Calculated properties

| Crystal | Symmetry | Case | Method | Remark | Ionization energy [eV] |
|---|---|---|---|---|---|
| potassium dodecafluoro-closo-dodecaborate | C2/c | (010)-oriented surface, top layer 2 F, then half a plane of K and 2 F, from the bulk band edges | hybrid DFT (HSE06) | - | 6.91 |
| Na2TeO3 | P21/c | (011) surface, ending in O over Te, from the bulk band edges | hybrid DFT (HSE06) | - | 5.85 |
| YAlS3 | Pnma | (121) surface, ending in 3 S over S, from the bulk band edges | DFT (r2SCAN) | - | 6.79 |
| Sr3Sn2O7 | Cmcm | (111) surface, ending in O over Sr, from the bulk band edges | hybrid DFT (HSE06) | - | 5.86 |
| Bi$_{4}$CoAl$_{7}$O$_{18}$ | P2 | (100)-oriented surface, top layer Bi, then AlO$_{2}$, from the bulk band edges | hybrid DFT (HSE06) | - | 5.70 |
| Ba$_{4}$RhO$_{6}$ | R$\bar{3}$c | (10$\bar{1}$1)-oriented surface, top layer half a plane of Ba, then 2 O, from the bulk band edges | DFT (r2SCAN) | The ionisation energy lies outside the usual range, so it may be wrong | 3.96 |
| cubic dysprosium oxide | - | (110)-oriented surface, top layer DyO$_{2}$, then O, from the bulk band edges | DFT (r2SCAN) | 4f levels left out | 5.34 |
| Ba$_{5}$As$_{3}$ | P6$_{3}$/mcm | (0001)-oriented surface, top layer half a plane of Ba, then Ba$_{3}$As$_{3}$, from the bulk band edges | r2SCAN+rVV10 | - | 2.17 |